monoclinic ZrO2, space group P21/c, with Te substituted on 3.12% of the cation sublattice (σ = 0, single SQS configuration, Zr31TeO64) was studied in r2SCAN meta-GGA (remark: not checked against measurements), where its total energy difference with respect to the polar Pca2_1 polymorph equals -52.0 meV per formula unit.

the gas-phase dissociative electron attachment e⁻ + HfI(NMe2)2 → HfI(NMe2) + NMe2⁻ was studied in r2SCAN-D4//ωB97X-D3(BJ) (remark: not checked against measurements), where its thermodynamic threshold energy at 0 K equals 3.62 eV.